{"formula": "Al(dmap)Cl adsorbed on Al-terminated NiAl(100)", "case": "dmap: 1-dimethylamino-2-propoxide", "xc": "rev-vdW-DF2", "Al–N bond length in the adsorbate [Å]": 2.07, "longest carbon-nitrogen bond length in the adsorbate [Å]": 1.49, "Al–Cl bond length in the adsorbate [Å]": 2.51}